Calculated properties

At the r2SCAN+rVV10 level, Si0.5Ge0.5(100)-(2×1), with one H on each dimer atom, after adsorbing 4.9 HCl per nm² (1.23 nm² cell) (remark: a rebuilt layer, which a real surface needn't reach; from a provisional projection; one random arrangement of the alloy) shows a mean ICOHP of the intact back bonds to Ge, Si before the modification (surface Ge bonded to 1 H of the added atoms) of -5.23 eV and a mean ICOHP of the intact back bonds to Ge, Si after the modification (surface Ge bonded to 1 H of the added atoms) of -5.41 eV.